{"compound": "cubic AgCl6Cs2In", "method": "hybrid DFT (HSE06)", "calculated E_g^dir [eV]": 2.42}
{"compound": "Cr2O5Sr3", "space_group": "Immm", "method": "DFT (r2SCAN)", "calculated E_g^dir [eV]": 0.81}
{"compound": "LiO5SiTa", "space_group": "Cc", "method": "hybrid DFT (HSE06)", "calculated E_g^dir [eV]": 5.59}
{"compound": "InKS6Sn2", "space_group": "C2/m", "method": "hybrid DFT (HSE06)", "calculated E_g^dir [eV]": 2.71}
{"compound": "EuO4S", "space_group": "P21/m", "method": "r2SCAN+rVV10", "calculated E_g^dir [eV]": 1.87}
{"compound": "CuLu2PS2", "space_group": "C2/m", "method": "hybrid DFT (HSE06)", "calculated E_g^dir [eV]": 1.02}
{"compound": "Cl3RbTl", "space_group": "Fm-3m", "method": "hybrid DFT (HSE06)", "calculated E_g^dir [eV]": 2.09}
{"compound": "CuF2Li", "space_group": "R-3m", "method": "DFT (r2SCAN)", "calculated E_g^dir [eV]": 3.19}